{"formula": "Cu2CoGeS4 (copper cobalt germanium sulfide)", "sg": "I-42m", "xc": "PBEsol+DMFT", "remark": "not the ground state", "maximum dynamically screened moment of a d shell in the paramagnetic state [Bohr magnetons]": 2.796, "largest instantaneous d-shell magnetic moment [Bohr magnetons]": 2.849}
{"formula": "ordered Cs0.5Rb0.5Sn2Br5", "sg": "I422", "xc": "TASK", "direction-averaged hole mass mh (harmonic mean) [m_0]": 1.967}
{"formula": "BaSrNCl (11-20) surface", "sg": "R3m", "case": "7.9 Å thick film", "xc": "HSE12s", "valence band maximum below the vacuum level [eV]": 2.68}
{"formula": "YBr3 (yttrium bromide)", "case": "two-dimensional structure", "xc": "HSEsol", "electron affinity (EA) [eV]": 3.09}